First-principles data

When a rhombohedral Ca2AsI(10-14)/cubic InP(110) stack is calculated with r²SCAN+rVV10 with HSE06 band edges, the barrier height for holes going from Ca2AsI to InP is 0.0101 eV and the barrier height for electrons going from InP to Ca2AsI is 0.732 eV.
We ran r²SCAN+rVV10 with HSE06 band edges on a cubic BeSe(110)/cuprite Cu2O(110) stack and found that its barrier height for holes going from BeSe to Cu2O is -0.940 eV and its barrier height for electrons going from Cu2O to BeSe is 0.444 eV.
We ran r²SCAN+rVV10 with HSE06 band edges on a trigonal CaMg2Sb2(0001)/cubic InSb(111)A stack and found that its barrier height for holes going from CaMg2Sb2 to InSb is 0.0899 eV.
When a tetragonal MgF2(100)/rock-salt MgO(100) stack is calculated with r²SCAN+rVV10 with HSE06 band edges, the barrier height for holes going from MgF2 to MgO is -4.87 eV and the barrier height for electrons going from MgO to MgF2 is -1.93 eV.
We ran r²SCAN+rVV10 with HSE06 band edges on an orthorhombic SrCaGe(100)/rhombohedral KPrTe2(10-14) stack (remark: 4f levels left out) and found that its barrier height for holes going from SrCaGe to KPrTe2 is 1.31 eV and its barrier height for electrons going from KPrTe2 to SrCaGe is 0.564 eV.
We ran r²SCAN+rVV10 with HSE06 band edges on a cubic Ba2MgWO6(110)/tetragonal SnO2(100) stack and found that its barrier height for holes going from Ba2MgWO6 to SnO2 is 0.0229 eV and its barrier height for electrons going from SnO2 to Ba2MgWO6 is 1.46 eV.
We ran r²SCAN+rVV10 with HSE06 band edges on a cubic Y2O3(110)/orthorhombic YAlO3(100) stack, fit 2 and found that its barrier height for holes going from Y2O3 to YAlO3 is 0.584 eV and its barrier height for electrons going from YAlO3 to Y2O3 is -1.09 eV.
We ran r²SCAN+rVV10 with HSE06 band edges on a rhombohedral CuAlO2(01-12)/cubic GaAs(100) stack, fit 2 and found that its barrier height for holes going from CuAlO2 to GaAs is -2.05 eV and its barrier height for electrons going from GaAs to CuAlO2 is 0.143 eV.
When a rock-salt NaI(110)/cubic Si(110) stack, fit 2 is calculated with r²SCAN+rVV10 with HSE06 band edges, the barrier height for holes going from NaI to Si is -1.91 eV and the barrier height for electrons going from Si to NaI is 1.44 eV.
We ran r²SCAN+rVV10 with HSE06 band edges on a zinc-blende ZnTe(110)/monoclinic SrBi2O4(100) stack, fit 2 and found that its barrier height for holes going from ZnTe to SrBi2O4 is 1.25 eV and its barrier height for electrons going from SrBi2O4 to ZnTe is -0.249 eV.
We ran r²SCAN+rVV10 with HSE06 band edges on a tetragonal ZrO2(001)/monoclinic MgV2O6(10-1) stack and found that its barrier height for holes going from ZrO2 to MgV2O6 is 0.0666 eV and its barrier height for electrons going from MgV2O6 to ZrO2 is 1.78 eV.
When I-43m Li3NbO4(110) on F-43m VFeSb(110) is calculated with r²SCAN+rVV10 with HSE06 band edges, the barrier height for holes going from Li3NbO4 to VFeSb is -3.56 eV and the barrier height for electrons going from VFeSb to Li3NbO4 is 0.476 eV.
We ran r²SCAN+rVV10 with HSE06 band edges on an orthorhombic K2Se3(100)/rhombohedral NaHoS2(0001) stack, fit 2 (remark: 4f levels left out) and found that its barrier height for holes going from K2Se3 to NaHoS2 is -0.896 eV and its barrier height for electrons going from NaHoS2 to K2Se3 is -2.52 eV.
When Pnma SrCaGe(100) on P-3m1 CaI2(0001) is calculated with r²SCAN+rVV10 with HSE06 band edges, the barrier height for holes going from SrCaGe to CaI2 is 3.71 eV and the barrier height for electrons going from CaI2 to SrCaGe is 0.284 eV.
We ran r²SCAN+rVV10 with HSE06 band edges on a trigonal La2O3(0001)/rhombohedral NaErS2(0001) stack (remark: 4f levels left out) and found that its barrier height for holes going from La2O3 to NaErS2 is -1.60 eV and its barrier height for electrons going from NaErS2 to La2O3 is 0.537 eV.
We ran r²SCAN+rVV10 with HSE06 band edges on a stannite Ag2ZnSnS4(001)/orthorhombic Sb2S3(100) stack and found that its barrier height for holes going from Ag2ZnSnS4 to Sb2S3 is 0.743 eV and its barrier height for electrons going from Sb2S3 to Ag2ZnSnS4 is 0.283 eV.
When a tetragonal AgGaS2(101)/tetragonal InGaAs2(001) [zincblende (100)] stack is calculated with r²SCAN+rVV10 with HSE06 band edges, the barrier height for holes going from AgGaS2 to InGaAs2 is -1.27 eV and the barrier height for electrons going from InGaAs2 to AgGaS2 is 0.442 eV.
When a cubic BP(100)/orthorhombic ScAlN2(010) [wurtzite (10-10)] stack is calculated with r²SCAN+rVV10 with HSE06 band edges, the barrier height for holes going from BP to ScAlN2 is 2.31 eV and the barrier height for electrons going from ScAlN2 to BP is 0.0455 eV.
We ran r²SCAN+rVV10 with HSE06 band edges on a monoclinic MnPS3(001)/orthorhombic GdAlO3(110) stack (remark: 4f levels left out) and found that its barrier height for holes going from MnPS3 to GdAlO3 is 0.142 eV and its barrier height for electrons going from GdAlO3 to MnPS3 is -3.71 eV.
We ran r²SCAN+rVV10 with HSE06 band edges on a spinel ZnCr2O4(110)/cubic AlAs(110) stack and found that its barrier height for holes going from ZnCr2O4 to AlAs is -1.70 eV and its barrier height for electrons going from AlAs to ZnCr2O4 is 0.579 eV.
When a scheelite-type CaZnF4(001)/antiperovskite Sr3BiN(100) stack is calculated with r²SCAN+rVV10 with HSE06 band edges, the barrier height for holes going from CaZnF4 to Sr3BiN is -7.34 eV and the barrier height for electrons going from Sr3BiN to CaZnF4 is -0.240 eV.
We ran r²SCAN+rVV10 with HSE06 band edges on a pyrite-type RuTe2(110)/c-BN(110) stack and found that its barrier height for holes going from RuTe2 to BN is 2.10 eV and its barrier height for electrons going from BN to RuTe2 is -2.99 eV.
When a tetragonal NdOBr(001)/half-Heusler TaRuSb(100) stack is calculated with r²SCAN+rVV10 with HSE06 band edges (remark: 4f levels left out), the barrier height for holes going from NdOBr to TaRuSb is -3.00 eV and the barrier height for electrons going from TaRuSb to NdOBr is 1.25 eV.
When a rhombohedral KTbS2(10-14)/X1-La2SiO5(010) stack is calculated with r²SCAN+rVV10 with HSE06 band edges (remark: 4f levels left out), the barrier height for holes going from KTbS2 to La2SiO5 is 1.71 eV and the barrier height for electrons going from La2SiO5 to KTbS2 is -1.39 eV.
When a rhombohedral NaHoS2(0001)/orthorhombic InPO4(010) stack is calculated with r²SCAN+rVV10 with HSE06 band edges (remark: 4f levels left out), the barrier height for holes going from NaHoS2 to InPO4 is 3.73 eV and the barrier height for electrons going from InPO4 to NaHoS2 is 2.31 eV.
We ran r²SCAN+rVV10 with HSE06 band edges on an orthorhombic PdSe2(001)/hexagonal MoTe2(0001) stack and found that its barrier height for holes going from PdSe2 to MoTe2 is 0.111 eV.
We ran r²SCAN+rVV10 with HSE06 band edges on F-43m BN(110) on P63mc GaN(11-20) and found that its barrier height for holes going from BN to GaN is -0.875 eV and its barrier height for electrons going from GaN to BN is 1.72 eV.
We ran r²SCAN+rVV10 with HSE06 band edges on a cubic RbBr(100)/hexagonal MoSe2(0001) stack and found that its barrier height for holes going from RbBr to MoSe2 is -1.19 eV and its barrier height for electrons going from MoSe2 to RbBr is 2.77 eV.
When a monoclinic Zn2V2O7(021)/cubic Cu3VS4(110) stack is calculated with r²SCAN+rVV10 with HSE06 band edges, the barrier height for holes going from Zn2V2O7 to Cu3VS4 is -2.60 eV and the barrier height for electrons going from Cu3VS4 to Zn2V2O7 is -1.15 eV.
When an orthorhombic Au2O3(010)/cubic GaP(110) stack is calculated with r²SCAN+rVV10 with HSE06 band edges, the barrier height for holes going from Au2O3 to GaP is -1.26 eV and the barrier height for electrons going from GaP to Au2O3 is -0.973 eV.
When a monoclinic Mg3P2O8(011)/orthorhombic SrZnO2(100) stack is calculated with r²SCAN+rVV10 with HSE06 band edges, the barrier height for holes going from Mg3P2O8 to SrZnO2 is -2.12 eV and the barrier height for electrons going from SrZnO2 to Mg3P2O8 is 1.27 eV.
When a P-AuBr(001)/tetragonal Rb2HgO2(110) stack, fit 3 is calculated with r²SCAN+rVV10 with HSE06 band edges, the barrier height for holes going from AuBr to Rb2HgO2 is -0.493 eV and the barrier height for electrons going from Rb2HgO2 to AuBr is -1.38 eV.